First-principles data

* Ba3InP3 (Cmce, orthorhombic): r2SCAN+rVV10 elastic stiffness constant C11 72.6 GPa, elastic stiffness constant C12 32.4 GPa, elastic stiffness constant C13 22.4 GPa, elastic stiffness constant C22 65.2 GPa, elastic stiffness constant C23 33.9 GPa, elastic stiffness constant C33 82.2 GPa
* Zn2CoTeO6 (C2/c, monoclinic): r2SCAN+U elastic stiffness constant C44 74.3 GPa, elastic stiffness constant C55 44.3 GPa, elastic stiffness constant C66 32.7 GPa, elastic stiffness constant C15 -3.1 GPa, elastic stiffness constant C25 14.4 GPa, elastic stiffness constant C35 -20.4 GPa
* Zr4CoPdP2 (Pm, monoclinic): r2SCAN meta-GGA elastic stiffness constant C44 103 GPa, elastic stiffness constant C55 77.0 GPa, elastic stiffness constant C66 92.2 GPa, elastic stiffness constant C15 -10.6 GPa, elastic stiffness constant C25 6.7 GPa, elastic stiffness constant C35 -5.4 GPa
* CaY2Au3In3 (Amm2): r2SCAN meta-GGA elastic stiffness constant C11 94.4 GPa, elastic stiffness constant C12 69.3 GPa, elastic stiffness constant C13 66.6 GPa, elastic stiffness constant C22 139 GPa, elastic stiffness constant C23 53.1 GPa, elastic stiffness constant C33 138 GPa
* Hf7As4 (C2/m, monoclinic): r2SCAN meta-GGA elastic stiffness constant C44 108 GPa, elastic stiffness constant C55 83.7 GPa, elastic stiffness constant C66 102 GPa, elastic stiffness constant C15 -0.8 GPa, elastic stiffness constant C25 4.9 GPa, elastic stiffness constant C35 -2.5 GPa
* MgPd4Cu (C2/m, monoclinic): r2SCAN meta-GGA elastic stiffness constant C46 9.5 GPa
* NbP3O9 (Cc): r2SCAN meta-GGA elastic stiffness constant C44 30.3 GPa, elastic stiffness constant C55 32.7 GPa, elastic stiffness constant C66 33.1 GPa, elastic stiffness constant C15 -13.3 GPa, elastic stiffness constant C25 -1.8 GPa, elastic stiffness constant C35 9.4 GPa
* LiGeTaO5 (P21/c, monoclinic): r2SCAN meta-GGA elastic stiffness constant C44 52.8 GPa, elastic stiffness constant C55 96.5 GPa, elastic stiffness constant C66 49.8 GPa, elastic stiffness constant C15 55.1 GPa, elastic stiffness constant C25 -8.1 GPa, elastic stiffness constant C35 -17.4 GPa
* Mg6Pd5Sn (Immm): r2SCAN meta-GGA elastic stiffness constant C11 155 GPa, elastic stiffness constant C12 83.3 GPa, elastic stiffness constant C13 41.9 GPa, elastic stiffness constant C22 98.3 GPa, elastic stiffness constant C23 91.0 GPa, elastic stiffness constant C33 147 GPa
* C13H14BrN3O2 (P-1, triclinic): r2SCAN+rVV10 elastic stiffness constant C45 -2.0 GPa, elastic stiffness constant C46 -1.5 GPa, elastic stiffness constant C56 -0.1 GPa
* NaCaP3O9 (P-1, triclinic): r2SCAN meta-GGA elastic stiffness constant C24 -4.0 GPa, elastic stiffness constant C25 2.3 GPa, elastic stiffness constant C26 3.6 GPa, elastic stiffness constant C34 1.8 GPa, elastic stiffness constant C35 9.7 GPa, elastic stiffness constant C36 2.0 GPa
* YSc3Rh (Pmmn, orthorhombic): r2SCAN meta-GGA elastic stiffness constant C44 24.7 GPa, elastic stiffness constant C55 11.5 GPa, elastic stiffness constant C66 29.2 GPa